Computed values

At the r2SCAN+SOC level, the cubic MgYPdAu(110) surface (space group F-43m) (9.6 Å film) shows a work function of 3.35 eV. At the DFT (PBEsol) level, Zn_Cu (site 2 of 4) in tetragonal Ag3Cu4 (space group I4mm) (5% Zn) shows a density of states within about 0.4 eV of the Fermi level of 0.283 states/eV per atom. At the DFT (PBEsol) level, trigonal Li14Cu2O9 (space group P-3) shows a formation energy of -1.61 eV per atom. At the r2SCAN meta-GGA level, the hexagonal Hf2NiAsP(10-10) surface (space group P63/mmc) (13.0 Å film) shows a surface energy of 1.89 J/m².